Simulation summary

anatase TiO2 with 2 Al for Ti and 2 Ta for Ti in 8 formula units, lowest arrangement found, stress-free by LDA (remark: the same calculation in r2SCAN+rVV10 missed its lab check; these methods wrongly put other TiO2 phases below rutile) -> total energy referenced to the rutile polymorph -17.6 meV per formula unit
hydroxylated monoclinic HfO2(-111), with 2.3 terminal OH and 2.3 bridging OH per nm², surface O atom (bonded to 3 Hf, and to Al of the adsorbate; 1.3 Å below the adsorbate-free surface's top heavy atom) beside intact adsorbed AlMe2(OiPr), coverage 0.76 per nm² by HSE06 ΔSCF on r2SCAN+rVV10 geometries (remark: its lab check passed, but had no case like this) -> O 1s core-electron binding energy (CEBE) from the adsorbate-free substrate's vacuum level on a scale anchored to one measured line 535.17 eV, O 1s CLS relative to the substrate component -0.02 eV
H/Ge(110) (H-capped everywhere but the reacting site), band of the antisymmetric stretch of H bonded to Ge and Si (one mode per cell) at the reacting site after the step SiH3* → SiH* + H2(g) (at two bonded surface atoms (Ge-SiH3 and Ge-H)), 1.4 nm² cell by PBEsol (remark: the product may have lower forms) -> harmonic vibrational wavenumber ν̃ 1301 cm⁻¹
gaseous GeFI2, name: fluorodiiodogermyl radical by ωB97M-V without VV10//ωB97X-D3(BJ) (remark: not checked against measurements) -> mean static electronic polarizability volume α′ 16.0 Å³